{"formula": "InNb3O6", "sg": "Immm", "xc": "r2SCAN", "density [g/cc]": 6.46, "signed distance to the hull of all other phases (positive above) [meV atom⁻¹]": 127, "energy of cohesion [eV atom⁻¹]": 6.26, "DOS at EF [per eV per atom]": 0.22}